Simulation summary

r²SCAN gives Ag2BaGe2(112) surface (space group I4/mmm, No. 139) (Ge termination above BaAg2) a vacuum work function of 3.65 eV.

HSE predicts that the (001) surface of Ga2Se5 (space group C2/m) (ending in half a plane of Se over Se and GaSe, from the bulk band edges) has an electron affinity χ of 4.09 eV.

r²SCAN+rVV10 with HSE06 band edges predicts that Mg on Al's site in AgZn2AlTe4 (space group I-42m) (in the growth that favours it most) has a ΔE_f(q = 0) with the Fermi energy at the VBM of 1.09 eV and a ΔE_f(q = -1) with the Fermi energy at the VBM of 1.15 eV.

r²SCAN+rVV10 with HSE06 band edges gives a native Al interstitial in Al2Mg2Se5 (space group P-3m1, No. 164) (Δμ at the growth limit of lowest defect ΔH_f) (remark: further charges may be stable) a ΔE_f(q = +3) with the Fermi energy at the VBM of -2.04 eV, a ΔE_f(q = +2) with the Fermi energy at the VBM of -0.78 eV and a ΔE_f(q = +1) with the Fermi energy at the VBM of 0.02 eV.

r²SCAN gives AlB2-type GdB2(10-10) surface (Gd termination above B and, on the other side, B termination above B) a surface energy averaged over both terminations of 2.22 J/m² and a mean tensile surface stress averaged over in-plane directions of 1.9 N/m.

r²SCAN with HSE06 band edges gives interstitial H in Ca3Ge2P4 (space group P21/c) (in the growth that favours it most) a ΔE_f(q = +1) with the Fermi energy at the VBM of 0.44 eV and a ΔE_f(q = -1) with the Fermi energy at the VBM of 2.67 eV.

r²SCAN predicts that RhY3Si2(001) surface (space group Pnma, No. 62) (Y termination above Si) has a Δz of surface Y (positive away from the slab center) of -0.09 Å.

r²SCAN+rVV10 predicts that ZnBi2O4 (space group C2/m, No. 12) has an exfoliation energy of 34.6 meV/Å^2, an energy of exfoliation of 85 meV per atom, an IE (monolayer) of 5.03 eV and a single-layer electron affinity of 2.34 eV.

r²SCAN with HSE06 band edges gives O vacancy in Sr4Ta2O9 (space group P63/m) (site 12i at 0.08 0.35 0.6, in the growth that favours it most) a ΔE_f(q = +2) with the Fermi energy at the VBM of -5.83 eV, a ΔE_f(q = +1) with the Fermi energy at the VBM of -2.52 eV, a ΔE_f(q = 0) with the Fermi energy at the VBM of 1.45 eV, a ΔE_f(q = -1) with the Fermi energy at the VBM of 6.76 eV and a ΔE_f(q = -2) with the Fermi energy at the VBM of 12.40 eV.

r²SCAN predicts that manganese dissolved at low concentration in In4Pd2Y5 (space group Pbam, No. 55) (remark: it replaces In) has an enthalpy of dissolution per solute atom at saturation of 0.34 eV, a volume difference relative to the pure host of -1.7 Å³ per solute atom and a magnetic moment m of the solute of 4.3 μB.

r²SCAN+rVV10 with HSE06 band edges gives a substitutional O impurity at the F site in C22H8F8 (space group P-1, No. 2) (on the 2i (0.24, 0.8, 0.23) site) a number of unpaired electrons in the 0 charge state of 1 and a number of unpaired electrons in the -1 charge state of 0.00.

r²SCAN+rVV10 with HSE06 band edges gives a substitutional Ni impurity at the W site in ordered W0.5Mo0.5S2 (space group Amm2, No. 38) a (+/0) charge transition level above the VBM of 0.10 eV, a (+/0) charge transition level below the CBM of 1.43 eV, a (0/-) charge transition level above the VBM of 0.57 eV, a (0/-) charge transition level below the CBM of 0.96 eV, a (-/2-) charge transition level above the VBM of 1.11 eV and a (-/2-) charge transition level below the CBM of 0.42 eV.